We ran Boltzmann equation in PET-MAD, on a structure that the potential relaxed and DFT didn't on rhombohedral magnesium hafnate [R3c, rhombohedral] (temperature: 300) and found that its relative weight of the Wigner coherence term in κ_lat at 300 K (BTE with an ML interatomic potential) is 2.48 %, its fraction of the scattering of heat-carrying phonons arising from four-phonon (4ph) processes at 300 K in a Boltzmann transport calculation with a machine learning interatomic potential (MLIP) is 4.0 %, its phonon mean free path at which the normalized cumulative κL reaches 0.5 (BTE with an MLFF, T = 300 K) is 61.9 nm, its a-axis lattice thermal conductivity at 300 K (BTE, machine-learned potential) is 11.14 W/m·K, its lattice thermal conductivity κb at 300 K from BTE calculations with an ML potential is 11.14 W/m·K and its κL along c at 300 K (MLIP-BTE) is 13.74 W/m·K.
We ran r2SCAN on a cubic Gd2IrRh(110) slab [Fm-3m, cubic] and found that its E_vac − EF is 3.52 eV.